Simulation summary

According to PBEsol, ZnS (P63mc) (+1% biaxial strain in the (0001) plane) has an energy relative to the unstrained structure of 1.883 meV atom⁻¹ and an average in-plane normal stress (+ tensile, − compressive) of 1.553 GPa.
According to LDA, Mg2Si2PSbAs2 (C2) (+3% biaxial strain in the (001) plane) has an energy relative to the unstrained structure of 13.35 meV atom⁻¹ and an average in-plane normal stress (+ tensile, − compressive) of 2.925 GPa.
According to r2SCAN, BeS4Zn3 (R3m, No. 160) (uniaxial strain ε = +0.8% along [1-100]) has an energy relative to the unstrained structure of 0.378 meV atom⁻¹ and a σ_uniaxial (tensile > 0) of 0.828 GPa.
At the LDA level, wurtzite CSi (under uniaxial strain of +2.4% in the [1-100] direction, other dimensions fixed) shows an energy relative to the unstrained structure of 9.114 meV atom⁻¹ and a σ_uniaxial (tensile > 0) of 11.91 GPa.
According to r2SCAN+D3(BJ), Ga3Se2Te (Cm, No. 8) (ε_biax = +1% in the (001) plane, all other strains zero) has an energy relative to the unstrained structure of 1.140 meV atom⁻¹ and an average in-plane normal stress (+ tensile, − compressive) of 0.665 GPa.
According to MACE-MPA-0 (machine-learned potential), Ba2MnO6Te (Fm-3m, No. 225) (ε_biax = -1.5% in the (001) plane) (remark: not the ground state) has an energy relative to the unstrained structure of 3.852 meV atom⁻¹ and an average in-plane normal stress (+ tensile, − compressive) of -2.940 GPa.
At the vdW-DF3-opt2 level, InS3Si (P-31m, No. 162) (ε_biax = +1% in the (0001) plane) shows an energy relative to the unstrained structure of 1.826 meV atom⁻¹ and an average in-plane normal stress (+ tensile, − compressive) of 1.434 GPa.
At the PBEsol level, HfPt10Ta (C2/m, No. 12) (ε_biax = -1% in the (001) plane) (remark: doubtful) shows an energy relative to the unstrained structure of 3.161 meV atom⁻¹.
According to LDA, RbHS (P21/m) (+1.5% biaxial strain in the (010) plane, other dimensions held) has an energy relative to the unstrained structure of 1.238 meV atom⁻¹ and an average in-plane normal stress (+ tensile, − compressive) of 0.539 GPa.
According to rigid-ion Morse (force field), MgO2Zn (P4/nmm, No. 129) (under uniaxial strain of +3% in the [100] direction, other dimensions fixed) has an energy relative to the unstrained structure of 7.826 meV atom⁻¹ and a σ_uniaxial (tensile > 0) of 8.669 GPa.
According to PBEsol, CsRbTe (P4/nmm, No. 129) (ε_biax = +1.5% in the (001) plane) has an energy relative to the unstrained structure of 1.485 meV atom⁻¹ and an average in-plane normal stress (+ tensile, − compressive) of 0.306 GPa.
At the SevenNet-l3i5 (machine-learned potential) level, AgF6GaSn (P3, No. 143) (ε_biax = -1.5% in the (0001) plane) shows an energy relative to the unstrained structure of 1.637 meV atom⁻¹ and an average in-plane normal stress (+ tensile, − compressive) of -1.175 GPa.
According to PBEsol, AlGaN2 (R3m, No. 160) (ε_biax = +1.6% in the (0001) plane) has an energy relative to the unstrained structure of 7.834 meV atom⁻¹ and an average in-plane normal stress (+ tensile, − compressive) of 6.991 GPa.
At the GFN1-xTB (tight binding) level, Al3AsP2 (Imm2, No. 44) (ε_biax = +1.5% in the (100) plane, all other strains zero) shows an energy relative to the unstrained structure of 4.789 meV atom⁻¹ and an average in-plane normal stress (+ tensile, − compressive) of 2.285 GPa.
At the r2SCAN+D3(BJ)-ATM level, AgAuCl6 (R-3, No. 148) (ε_biax = -1.5% in the (0001) plane) shows an energy relative to the unstrained structure of 1.017 meV atom⁻¹ and an average in-plane normal stress (+ tensile, − compressive) of -0.489 GPa.
According to r2SCAN+rVV10+SOC, Mg2PbS2Se2Sn (Cm, No. 8) (uniaxial strain ε = +1% along [001]) has an energy relative to the unstrained structure of 0.417 meV atom⁻¹ and a σ_uniaxial (tensile > 0) of 0.587 GPa.
At the GFN1-xTB (tight binding) level, Al5As5GaP (P3m1, No. 156) (ε_biax = +2.4% in the (0001) plane) shows an energy relative to the unstrained structure of 10.54 meV atom⁻¹ and an average in-plane normal stress (+ tensile, − compressive) of 3.050 GPa.
At the PBEsol level, ClO6PtRb (P312, No. 149) (uniaxial strain ε = -0.5% along [0001]) shows an energy relative to the unstrained structure of 0.072 meV atom⁻¹ and a σ_uniaxial (tensile > 0) of -0.308 GPa.
At the PET-OMat-S (machine-learned potential) level, ZnAl4Sb4S (R3m) (+2.25% shear strain between [0001] and [1-100]) shows an energy relative to the unstrained structure of 0.953 meV atom⁻¹ and a shear stress σ_s of 0.496 GPa.
At the PET-OMat-S (machine-learned potential) level, F6MoSr (P312, No. 149) (ε_biax = +1.6% in the (11-20) plane) shows an energy relative to the unstrained structure of 1.023 meV atom⁻¹ and an average in-plane normal stress (+ tensile, − compressive) of 0.601 GPa.
According to rMS-RPBEl, Cd3MgSeTe3 (P3m1, No. 156) (uniaxial strain ε = +0.75% along [11-20]) has an energy relative to the unstrained structure of 0.082 meV atom⁻¹ and a σ_uniaxial (tensile > 0) of 0.259 GPa.
According to rVV10, Bi3O2S3 (I4/mmm, No. 139) (under uniaxial strain of +3% in the [100] direction, other dimensions fixed) has an energy relative to the unstrained structure of 7.577 meV atom⁻¹ and a σ_uniaxial (tensile > 0) of 3.654 GPa.
At the LDA level, As2In5Sb3 (Imm2, No. 44) (ε_biax = -4.5% in the (001) plane) shows an energy relative to the unstrained structure of 30.05 meV atom⁻¹ and an average in-plane normal stress (+ tensile, − compressive) of -3.584 GPa.
At the r2SCAN+D3(BJ) level, GePTe3 (R-3) (-1.5% biaxial strain in the (0001) plane) (remark: doubtful: it relaxed to a cell whose proportions differ from the given one's by over 8%) shows an energy relative to the unstrained structure of 2.812 meV atom⁻¹ and an average in-plane normal stress (+ tensile, − compressive) of -0.941 GPa.
According to MACE-MPA-0 (machine-learned potential), α-cristobalite O2Si (P41212, No. 92) (ε_biax = -0.5% in the (001) plane) has an energy relative to the unstrained structure of 0.154 meV atom⁻¹ and an average in-plane normal stress (+ tensile, − compressive) of -0.310 GPa.
According to PBEsol, F8SrY2 (C2/m, No. 12) (uniaxial strain ε = -1.5% along [001]) has an energy relative to the unstrained structure of 1.270 meV atom⁻¹ and a σ_uniaxial (tensile > 0) of -2.097 GPa.
According to Stillinger-Weber (force field), ZnHgSeTe (P3m1) (+3% biaxial strain in the (001) plane, other dimensions held) has an energy relative to the unstrained structure of 17.67 meV atom⁻¹ and an average in-plane normal stress (+ tensile, − compressive) of 3.273 GPa.
According to optB88-vdW, MgTe (F-43m) (-0.8% biaxial strain in the (001) plane) has an energy relative to the unstrained structure of 1.304 meV atom⁻¹ and an average in-plane normal stress (+ tensile, − compressive) of -0.327 GPa.
At the PBEsol+D3(BJ)-ATM level, Mg4Se3Te (Pm-3m, No. 221) (ε_biax = -2% in the (111) plane) shows an energy relative to the unstrained structure of 7.152 meV atom⁻¹ and an average in-plane normal stress (+ tensile, − compressive) of -2.822 GPa.
At the rVV10+SOC level, Ga3AlP2Sb2 (Cmm2) (+3% uniaxial strain along [001]) shows an energy relative to the unstrained structure of 4.920 meV atom⁻¹ and a σ_uniaxial (tensile > 0) of 2.106 GPa.
At the PBEsol level, wurtzite BeTe (P63mc, No. 186) (ε_biax = +0.75% in the (11-20) plane) shows an energy relative to the unstrained structure of 0.866 meV atom⁻¹ and an average in-plane normal stress (+ tensile, − compressive) of 1.015 GPa.
According to r2SCAN, Al2As2GaP (I-4m2, No. 119) (uniaxial strain ε = +2% along [001]) has an energy relative to the unstrained structure of 2.377 meV atom⁻¹ and a σ_uniaxial (tensile > 0) of 1.787 GPa.